Calculated properties

| crystal | space group | case | functional | mean nearest-neighbour (NN) spacing [angstrom] | slab thickness between the outermost nuclei [angstrom] | minimum nearest-neighbour distance [angstrom] |
|---|---|---|---|---|---|---|
| orthorhombic titanium monosilicide (TiSi) | Cmmm | (100) slab, slab thickness = 5.4 Å | GGA-PBEsol | 2.635 | 3.680 | 2.628 |
| NiCu | C2/m | (110) surface, 9.6 Å film | GGA-PBE | 2.435 | 8.676 | 2.367 |